Within r2SCAN meta-GGA, one excess Li atom in methyl-terminated silicate glass (SiCOH) having 2 methyl groups per 3 Si atoms (total charge +1, sample mean over the set of cells) (remark: the glass is a bond-switching model) is found to have a Bader charge on the lithium (Li) atom before migration of 0.91 e, a M_tot at the migration IS of 0 μB, a first-neighbor distance of Li at the starting point of the migration path of 1.96 Å and a strain energy of the amorphous host at the initial state of the hop of 0.64 eV.